Simulation summary

Compound; Symmetry; Case; Method; Remark; γ_surf [J m-2]
murchisite (Cr5S6); P-31c; (0001) surface; r2SCAN meta-GGA; -; 0.76
cobaltous thiocyanate (Co(SCN)2); C2/m; (110) surface; r2SCAN meta-GGA; -; 0.11
C15 Laves phase BaRh2 (111) surface; -; -; r2SCAN meta-GGA; -; 0.78
stannite Ag2CdGeSe4 (001) surface; I-42m; -; r2SCAN meta-GGA; may be polar; 0.89